Q: What does HSE give for orthorhombic BaSrCa₂Sn₂ [Pmn2₁, #31]?
A: The average distance from Sr to its 16 nearest neighbors is 4.055 angstrom.

Q: What does GGA-PBEsol give for orthorhombic BaSrAl₄Ge₄ [Cmmm, #65]?
A: The average distance from Sr to its 16 nearest neighbors is 3.557 angstrom.